DFT results

Within r2SCAN ΔSCF on r2SCAN+rVV10 geometries, an N atom (in a molecule with no bond to the surface; bonded to 2 C; accepting an H bond from O) of intact adsorbed imidazole on α-cristobalite SiO₂ (101) with silanol number α_OH = 4.9 nm⁻² (single silanols) (0.61 nm⁻² coverage) (remark: its lab check passed, but had no case like this) is found to have a core-level N 1s binding energy (from the vacuum level of the adsorbate-free surface, calibrated to one measured line) of 404.59 eV.

an O3≡Si• dangling bond near the SiO₂/Si₀.₇₅Ge₀.₂₅(110) interface, with the Si₀.₇₅Ge₀.₂₅ pseudomorphically strained to Si (4.3 Å into the amorphous SiO2 from interface 2, total charge 0, reaction: Si• + H2 → Si-H + H) was studied in HISS (remark: one path at one site in one model; the reactants have a lower arrangement; the same calculation in HSE06 missed its lab check), where its forward barrier equals 0.24 eV.

Within RPBE//rev-vdW-DF2, cyclo[CCHCHCHCH] adsorbed on Si-terminated C49-TiSi2(021) (axes a < c < b) (remark: the same calculation in rev-vdW-DF2 missed its lab check) is found to have a formation energy (against CH4(g) and H2(g)) of 7.26 eV.

Within transition-state theory on rev-vdW-DF2//r2SCAN+rVV10, bis(ethylcyclopentadienyl)ruthenium adsorbed on a full inhibitor layer of CF3COOH (bound by CF3COOH → C2O2F3* + ½ H2; 6.3 per nm²), less one molecule per cell, on bare Ru(0001) (1.57 nm² cell) (remark: not checked against measurements; the inhibitors move aside, over an unknown barrier; with estimated vibrations) is found to have a Arrhenius activation energy of molecular desorption (250 °C) of 0.73 eV, a log10 of the rate constant of molecular desorption in s⁻¹ (150 °C) of 9.5, a log10 of the rate constant of molecular desorption in s⁻¹ (250 °C) of 11.2 and a log10 of the rate constant of molecular desorption in s⁻¹ (350 °C) of 12.3.

Within r2SCAN, Pt (Fm-3m) ((111)[11-2] shear loading, all other σ_ij = 0) (remark: a lower, probably false magnetic state was set aside; run without spin, though a magnetic state lies lower at the highest stress) is found to have a volume change (at 1.4% shear strain) of 0.0 %, a volume change (at 2.4% shear strain) of 0.0 %, a volume change (at 3% shear strain) of 0.0 %, a volume change (at 3.5% shear strain) of 0.1 %, a volume change (at 4.4% shear strain) of 0.1 % and a volume change (at 5.2% shear strain) of 0.1 %.

Within harmonic transition-state theory on r2SCAN+rVV10//rev-vdW-DF2, *Al(CH₃)₃F → *Al(CH₃)₃ + *F on Al₃Ta(110) (Al-terminated) (remark: the same calculation in rev-vdW-DF2 missed its lab check on barriers; only an estimate, as no saddle converged) is found to have a log10 of the forward rate constant in s⁻¹ (200 °C) of 5.0, a log10 of the forward rate constant in s⁻¹ (300 °C) of 6.4, a log10 of the forward rate constant in s⁻¹ (400 °C) of 7.3 and a log10 of the backward rate constant in s⁻¹ (300 °C, per site at unit coverages) of 6.5.

the gas-phase electron-impact dissociative ionization SnHI + e⁻ → I⁺ + SnH + 2e⁻ was studied in PBE0-D3(BJ)//ωB97X-D3(BJ) (remark: not checked against measurements), where its thermochemical threshold energy at 0 K equals 13.11 eV.

Ir on Si's site in diamond cubic Si (Fd-3m) (with the pure elements as reservoirs) was studied in HSE06 (remark: a hybrid suits this metal reservoir poorly; not checked against measurements), where its formation energy with Fermi level in mid gap equals 0.63 eV, its most stable charge with Fermi level in mid gap equals 0.00 e, its formation energy with Fermi level at valence band top (charge +1) equals 0.08 eV and its formation energy with Fermi level at valence band top (charge 0) equals 0.63 eV.

Within scalar-relativistic PBE0, an isolated Ge⁰–Rh⁰ atom pair (pair energy minus the sum of the isolated-atom energies, lowest state found) (remark: not checked against measurements) is found to have an interaction energy (0.3 Å apart) of 8992.3 eV, an interaction energy (0.35 Å apart) of 6006.1 eV, an interaction energy (0.4 Å apart) of 4179.8 eV, an interaction energy (0.45 Å apart) of 3023.5 eV, an interaction energy (0.5 Å apart) of 2169.6 eV and an interaction energy (0.6 Å apart) of 1141.9 eV.

Within r2SCAN+rVV10, a cross-layer V_S–V_S divacancy in free-standing monolayer 1T-PtS₂ (remark: not checked against measurements) is found to have a binding energy (positive if they attract) (between neutral defects) of -0.42 eV.

Within r2SCAN, the Σ11 (332) [1-10] symmetric tilt boundary of face-centered cubic aluminum (remark: not checked against measurements) is found to have a work of separation of 1.48 J/m².

the second intermediate (INT2) in Si-N bond cleavage by OH⁻(aq) in silicon nitride represented by the cluster SiF₃-NH₂ (3 further explicit waters, etchant at 1 mol/L, associative path; at this point: adduct) was studied in ωB97M-V/SMD//B3LYP-D4, where its Si-N Wiberg bond order (bond to the leaving group) equals 0.75, its intrinsic atomic orbital charge on the central Si equals 1.96 e, its intrinsic atomic orbital charge on the leaving N equals -1.02 e and its Si-O Wiberg bond order (new bond) equals 0.68.

An O atom (bonded to 2 In and 1 Ga; 3.82 Å from the defect) at interstitial H (charge +1; as a hydroxyl; nearest metals Zn at 2.4 Å, In at 2.5 Å, Zn at 2.8 Å, Zn at 2.9 Å and Ga at 3.2 Å) in low-density amorphous InGaZnO₄ (4.75 g/cm³) was studied in LAK on r2SCAN geometries (remark: such values missed their lab check; a learned potential made the glass; includes a lasting rearrangement of the glass), where its quadrupole coupling C_Q of ¹⁷O equals 4.99 MHz.

Within ωB97X-D3(BJ), gaseous ReBr (name: rhenium monobromide) (remark: a ground state's spin is unsure) is found to have a Hirshfeld charge on the Re atom of 0.28 e, a Hirshfeld charge on the Br atom of -0.28 e, a Hirshfeld spin population on the Re atom of 5.69 and a Hirshfeld spin population on the Br atom of 0.31.

Within ωB97M-V//ωB97X-D3(BJ), the gas-phase dissociation In(C5Me5)Me⁺ → In(C5Me5)⁺ + CH3 (remark: not checked against measurements) is found to have a dissociation energy at 0 K of 1.84 eV.

the reaction Si(CH3)(OCH(CH2N(CH3)2)(CH3))* → SiOCH(CH2N(CH3)2)(CH3)* + CH3* on Cu(111) was studied in optB88-vdW//rev-vdW-DF2 (remark: not checked against measurements), where its reaction energy (each species adsorbed separately) equals 1.17 eV.

MoO2Cl2 adsorbed on a full inhibitor layer of trichloro(propyl)silane (bound by Si(nPr)Cl3 → SiC3H7* + 3 Cl*; 2.0 per nm²), less one molecule per cell, on bare molybdenum(110) (1.54 nm² of surface per supercell) was studied in r2SCAN+rVV10 (remark: the inhibitors move aside, over an unknown barrier; the reference layer relaxed to a lower form), where its shortest distance from the molecule's O to the surface's Mo equals 2.05 Å, its shortest distance from the molecule's Mo to the surface's Mo equals 2.55 Å, its height of the precursor's Mo above the undisturbed layer's top heavy atom equals -2.3 Å and its net Bader charge of the adsorbed molecule equals -2.25 e.

Within PBE0-D3(BJ)/SMD//B3LYP-D4, the reaction of H₃O⁺(aq) with the ScN model cluster Sc(OH)₂(H₂O)-NHSc(OH)₂(H₂O) that hydrolyzes the Sc–N bond (3 additional explicit water molecules, 1 M etchant, hydrolysis) (remark: this method missed its lab check; includes the metal's uptake of water; the metal may hold too few waters; forms with a further bridge, which can be much lower, were left out) is found to have a Gibbs energy of the reactant complex relative to the separated reactants (25 °C) of -91.1 kJ/mol, a Gibbs energy of the transition state relative to the separated reactants (Sc-N breaks and H transfer, 25 °C) of -38.8 kJ/mol and a Gibbs energy of the product complex relative to the separated reactants (25 °C) of -138.1 kJ/mol.

the CoHCl + H⁻ channel of DEA to gaseous CoH₂Cl was studied in B2GP-PLYP-D3(BJ)//ωB97X-D3(BJ) (remark: not checked against measurements; a ground state's spin is unsure; a species has a lower, rearranged form), where its thermochemical threshold energy at 0 K equals 0.36 eV.

Within RPBE, gold replacing cobalt (AuCo) in CaF2-type CoSi₂ (remark: not checked against measurements) is found to have a relaxation volume of 12.5 Å³, a slope of the formation energy with tensile biaxial strain in the (001) plane of -100 meV/% and a slope of the formation energy with tensile strain under uniaxial stress along [100] of -31 meV/%.

Within HSE06 (partly with r2SCAN force constants) + T-matrix and Boltzmann transport, fluorine replacing nitrogen (FN) in wurtzite GaN (1E20 defects/cc, defect charge +2, free-carrier scattering off) (remark: the same calculation in r2SCAN missed its lab check on dopants that give free carriers; the defect's scattering is probably a little low) is found to have a lattice thermal conductivity at 300 K (perpendicular to c) of 122 W/(m K) and a lattice thermal conductivity at 300 K (along c) of 111 W/(m K).

Within scalar-relativistic r2SCAN, an isolated K⁰–Fe⁰ atom pair (lowest electronic state found, interaction energy divided by the bare nuclear Coulomb repulsion) (remark: not checked against measurements) is found to have a screening function (1.1 Å apart) of 0.00657, a screening function (1.2 Å apart) of 0.00461, a screening function (1.3 Å apart) of 0.00320, a screening function (1.4 Å apart) of 0.00222, a screening function (1.5 Å apart) of 0.00155 and a screening function (1.6 Å apart) of 0.00113.

Within HSE06, (N₂)_S in free-standing monolayer 2H-MoS₂ (remark: the same atoms are lower as another defect; such sites, shapes and spins missed their lab check) is found to have a net spin moment (charge +1) of 1 μB, a net spin moment (charge 0) of 2 μB and a net spin moment (charge -1) of 1 μB.

Li interstitial at the (111) ISF in Ge (Fd-3m) (charge state +1, relative to its most stable bulk site) was studied in HSE06 on r2SCAN geometries (VASP) (remark: not checked against measurements; the reference site may not be converged), where its site energy (1.6 Å from the fault's middle, beside 6 Ge) equals -0.100 eV.